At the GGA-PBE level, Ru3Sb2TeS3 (Pc, no. 7) shows a volume of 19.1 Å³/atom.